DFT results

r²SCAN gives an O vacancy with one H 3.6 Å away (charge 0; as H on metal; the missing O was bonded to 2 Ga and 1 Zn; the metals nearest to the vacant site are Ga at 1.6 Å, Ga at 1.8 Å, Zn at 2.1 Å, Ga at 3.2 Å and Ga at 3.3 Å) in non-crystalline Ga-Zn oxide of metal composition Ga:Zn = 2:1 (remark: not checked against measurements; a learned potential made the glass; this form is never the stable one in HSE06) a standard deviation of the complete electron paramagnetic resonance line shape from hyperfine coupling to indium, gallium and hydrogen nuclei of 52.3 mT, a standard deviation of the full EPR spectrum due to In, Ga and H hyperfine splittings excluding the largest-contributing nucleus of 32.1 mT and a spin-density participation ratio normalised to a cell of about 170 atoms of 0.048.
r2SCAN+rVV10 gives the reaction 1/2 N2(g) → N(surface) on initially bare Al(100), after adsorbing 18.9 N per nm² (1.27 nm² cell) (remark: this method missed its lab check; a rebuilt layer, which a real surface needn't reach) an average reaction energy from zero to this coverage of -2.44 eV and a mean reaction energy between 12.6 nm⁻² and this coverage of -2.72 eV.